Calculated properties

Within harmonic transition-state theory on r²SCAN+rVV10//rev-vdW-DF2, the reaction CpH* → (Cp)* + H* on Ru(0001) (remark: the same calculation in rev-vdW-DF2 missed its lab check on barriers) is found to have a 200 °C forward rate constant, log10(k/s⁻¹) of 11.3, a 300 °C forward rate constant, log10(k/s⁻¹) of 11.7, a 400 °C forward rate constant, log10(k/s⁻¹) of 12.0, a base-10 logarithm of the per-site reverse rate constant in s⁻¹ at 300 °C and unit coverages of 3.9 and a log10 of the reaction probability per incident gas molecule at 300 °C of 0.0.